DFT results

formula, symmetry, method, ΔEf [eV per atom]
hexagonal SbN, P6_3mc, r2SCAN, 0.7
YNbO3, Pca21, r2SCAN+rVV10, -3.4